First-principles data

r2SCAN on r2SCAN+rVV10 geometries predicts that a surface O atom (bonded to Si, and to Hf of the adsorbate; accepting an H bond from O; 0.3 Å above the adsorbate-free surface's top heavy atom) beside reacted Hf(NEtMe)4 (turned into C12H33HfN4 (with H from the slab, on O)) on α-quartz SiO2(0001) surface at a geminal hydroxyl coverage of 9.7 nm⁻² (coverage 0.70 per nm²) (remark: other products may be lower) has a Bader charge of O (ground state) of -1.53 e and a Bader charge of O (with the core hole, counting its charge) of -0.87 e. r2SCAN predicts that F on O's site next to Si on Hf's site in monoclinic HfO2 [P21/c] (charge +1, on the O site with 3 Hf at 2.04 to 2.14 Å) has a Bader charge of O (one atom 3.7 Å from the defect's centre) of -1.29 e, a Bader charge of O (mean over 2 atoms 3.8 Å from the defect's centre) of -1.33 e, a Bader charge of Hf (one atom 3.9 Å from the defect's centre) of 2.66 e and a Bader charge of O (one atom 4.2 Å from the defect's centre) of -1.35 e. r2SCAN on r2SCAN+rVV10 geometries predicts that a surface O atom (bonded to H and 2 Al, and to Zr of the adsorbate; donating 2 H bonds to O; level with the adsorbate-free surface's top heavy atom; one of 3 alike) beside intact adsorbed ZrI4 on hydroxylated α-Al2O3 (0001) facet with bridge-bonded OH at a surface concentration of 15.3/nm² (coverage 0.73 per nm²) has a Bader charge of O (ground state) of -1.48 e, a Bader charge of O (with the core hole, counting its charge) of -0.95 e and a range of the initial-state O 1s shifts over the like atoms (highest less lowest) of 0.18 eV.